Crystal, System, Functional, Remark, Axial hyperfine parameter b for ¹⁸³W (with A∥ = a + 2b) [MHz]
monoclinic hafnia, "W_Hf–Sn_Hf center, charge -2, spin 1, about C1 symmetry, nucleus: W with 7 O at 1.97 to 2.21 Å, part of the defect and with the most spin", r2SCAN on HSE06 geometries, "transition-metal guests' couplings missed their lab check; the orbital term is left out, and may be large; the isotropic part lacks core polarization; in a test radical the isotropic part was over 25% off the all-electron value", -8.40
zinc-blende gallium(III) arsenide, "point defect Wᵢ, charge +2, spin 1, about C3v symmetry, nucleus: W with 4 Ga at 2.56 to 2.69 Å and 6 As at 2.78 to 2.85 Å, part of the defect and with the most spin", r2SCAN on HSE06 geometries, "transition-metal guests' couplings missed their lab check; the orbital term is left out, and may be large; the isotropic part lacks core polarization; in a test radical the isotropic part was over 25% off the all-electron value", -7.43